First-principles data

With HSE06 on r²SCAN+rVV10 geometries, we obtain for Nb-doped 2H-MoTe2 (P63/mmc, 12.5% of Mo sites substituted, 1.6×10²¹ cm⁻³) (neutral dopants periodically arranged in the layered bulk, cell fixed to the undoped r2SCAN+rVV10 one, spin-orbit interaction omitted) (remark: this method missed its lab check; the band is ill-defined at some k-points; the mass is rough, as the band is strongly mixed; the sampled k-points may miss some valleys) a hole effective mass from the plasma frequency of 1.28 m₀ and a ħω_p of 1.32 eV.
Calculations on boron-doped silicon (Fd-3m) with a substitutional dopant concentration of 7.7×10²⁰ cm⁻³ (1.56 at.%) (periodically repeated neutral dopants, lattice constants fixed at the undoped r2SCAN values, no SOC) with LAK on r²SCAN geometries (remark: the same calculation in HSE06 missed its lab check) yield a hole effective mass from the plasma frequency of 0.383 m₀ and a ħω_p of 1.67 eV.
With LAK on r²SCAN+rVV10 geometries, we obtain for 2H-MoSe2 (P63/mmc) with Nb on 12.5% of the Mo sites (2.0×10²¹ cm⁻³) (bulk layered crystal, periodic array of neutral dopants, at the undoped r2SCAN+rVV10 lattice, no spin-orbit coupling) (remark: the same calculation in HSE06 missed its lab check; the sampled k-points may miss some valleys) a hole effective mass from the plasma frequency of 1.09 m₀ and a ħω_p of 1.60 eV.
With r²SCAN on r²SCAN+rVV10 geometries, we obtain for As-doped 2H-WSe2 (P63/mmc, 6.25% of Se sites substituted, 2.0×10²¹ cm⁻³) (neutral dopants periodically arranged in the layered bulk, cell fixed to the undoped r2SCAN+rVV10 one, spin-orbit interaction omitted) (remark: the same calculation in HSE06 missed its lab check; the sampled k-points may miss some valleys) a hole effective mass from the plasma frequency of 0.924 m₀ and a ħω_p of 1.73 eV.
With HSE06 on r²SCAN geometries, we obtain for Al-doped SiGe (F-43m, 7.3×10²⁰ cm⁻³, 3.12% of Ge sites substituted) (ordered-alloy model without spin-orbit coupling, periodic arrangement of neutral dopant atoms, undoped bulk r2SCAN cell dimensions) (remark: this method missed its lab check) a hole effective mass from the plasma frequency of 0.325 m₀ and a ħω_p of 1.76 eV.
With TASK on r²SCAN geometries, we obtain for crystalline SiGe (F-43m) containing 6.25 Tl_Si impurities per hundred Si sites (1.5×10²¹ cm⁻³) (ordered-alloy model without spin-orbit coupling, periodic arrangement of neutral dopant atoms, undoped bulk r2SCAN cell dimensions) (remark: the same calculation in HSE06 missed its lab check; the mass is rough, as the band is strongly mixed) a hole effective mass from the plasma frequency of 0.333 m₀ and a ħω_p of 2.46 eV.
Calculations on heavily aluminum-doped 3C-SiC (F-43m, doping concentration 1.8×10²¹ cm⁻³, 3.7% Si-site substitution) (periodically repeated neutral dopants, lattice constants fixed at the undoped r2SCAN values, no SOC) with TASK on r²SCAN geometries (remark: the same calculation in HSE06 missed its lab check) yield a hole effective mass from the plasma frequency of 0.747 m₀ and a ħω_p of 1.82 eV.
With TASK on r²SCAN geometries, we obtain for indium-doped silicon (Fd-3m) with a substitutional dopant concentration of 2.3×10²⁰ cm⁻³ (0.463 at.%) (periodically repeated neutral dopants, lattice constants fixed at the undoped r2SCAN values, no SOC) (remark: the same calculation in HSE06 missed its lab check) a hole effective mass from the plasma frequency of 0.337 m₀ and a ħω_p of 0.969 eV.
With TASK on r²SCAN geometries, we obtain for crystalline InP (F-43m) containing 6.25 Si_P impurities per hundred P sites (1.2×10²¹ cm⁻³) (neutral dopants in a periodic supercell, lattice constants fixed at the undoped r2SCAN+rVV10 values, without SOC) (remark: the same calculation in HSE06 missed its lab check; the mass is rough, as the band is strongly mixed) a hole effective mass from the plasma frequency of 0.504 m₀ and a ħω_p of 1.83 eV.